Computed values

When rhombohedral alumina (R-3) is calculated with DFT-r2SCAN, the lowest ω_opt(Γ) (< 0 if imaginary) is 282.6 1/cm, the mean high-frequency relative permittivity is 2.964, the static refractive index n(0) averaged over directions is 1.722 and the Δn (n_e − n_o) is -0.037. As measured, Al2O3 (phase not stated) has an electronic permittivity of 3.1. As measured, Al2O3 (sapphire, R-3c) has a refractive index of 1.76 (birefringent) and a size of the birefringence of 0.008 (single crystal, at 1053 nm).
When tetragonal Au4Ti (I4/m) is calculated with DFT (LDA), the N(E) within ~0.2 eV of E_F is 0.703 states/eV per atom.